We ran PBE0, of the electrons alone, at long wavelengths on Y5AlSi6O21 (space group C2) and found that its refractive index is 1.722 and its birefringence is 0.052.
We ran HSEsol, of the electrons alone, at long wavelengths on lanthanum orthotantalate (space group P21) and found that its refractive index is 2.105 and its birefringence is 0.045.